Within DD-PBE0, monoclinic GaBr₂I (#12) (at p = 6 GPa) is found to have a calculated band gap of 3.93 eV.